ScNi2In (space group Fm-3m), (111) top surface, current along [10-1], single crystal with fully diffuse surfaces / r2SCAN + a Boltzmann size-effect model (remark: not checked against measurements; its bulk resistivity comes from a calculation that missed its lab check) / 295 K resistivity of a 5 nm-thick film 27.3 micro-ohm cm / 295 K resistivity of a 10 nm-thick film 20.6 micro-ohm cm / 295 K resistivity of a 20 nm-thick film 17.4 micro-ohm cm
LiCu2Si (space group Fm-3m), (110) top surface, current in that plane and perpendicular to [1-10], single crystal with fully diffuse surfaces / r2SCAN + a Boltzmann size-effect model (remark: not checked against measurements; its bulk resistivity comes from a calculation that missed its lab check) / 295 K resistivity of a 5 nm-thick film 12.4 micro-ohm cm / 295 K resistivity of a 10 nm-thick film 9.22 micro-ohm cm / 295 K resistivity of a 20 nm-thick film 7.39 micro-ohm cm